{"formula": "ZrSe2S6", "sg": "C2/m", "xc": "r²SCAN+D3(BJ)", "volume [Å³/atom]": 22.1}
{"formula": "HfMoSn2S8", "sg": "C2/m", "case": "+1.5% biaxial strain in the (010) plane", "xc": "TM", "volume [Å³/atom]": 22.5}
{"formula": "Cd8SeTe7", "sg": "P-42m", "xc": "r2SCAN meta-GGA", "volume [Å³/atom]": 34.4}
{"formula": "MgBi4O8", "sg": "P-1", "case": "-1% biaxial strain in the (001) plane", "xc": "r²SCAN+D3(BJ)-ATM", "volume [Å³/atom]": 14.9}